Computed values

ordered Mg₀.₇₅Hg₀.₂₅S [P3m1, #156] by GGA-PBEsol => mean electron mass 0.19 electron masses